ωB97X-D3(BJ) run on gas-phase reaction SiHCl3 + HN(CH3)2 → SiHCl2N(CH3)2 + HCl finished: reaction entropy at 298 K and 1 bar = -9.0 J/(mol K), zero-point contribution to the reaction enthalpy = -11.4 kJ/mol